Calculated properties

With PBE, we obtain for wurtzite magnesium telluride [#186] (+1.6% biaxial strain parallel to (112̄0)) a cell length a of 4.646 angstrom, a lattice parameter c of 7.619 angstrom, a crystal density of 3.599 g/cm^3, a mean nearest-neighbour (NN) spacing of 2.826 angstrom, a shortest center-to-vertex distance in the Te coordination polyhedron of 2.826 angstrom and a distance from tellurium to the furthest atom in its first coordination sphere of 2.847 angstrom. In the lab, unstrained MgTe (hexagonal, P63mc) shows a density of 3.86 g/cm³. In the lab, unstrained MgTe (wurtzite, P63mc) shows a = 4.52, c = 7.33 Å.